Calculated properties

r²SCAN run on Ga3Pd2Ca (space group P6/mmm) finished: lattice parameter a = 5.387 angstrom, lattice constant c = 4.220 angstrom
HSE06 run on ordered Ba0.25Sr0.75S(1 1 0) surface (space group P4/mmm), d_slab = 15.2 Å finished: electron affinity = 1.68 eV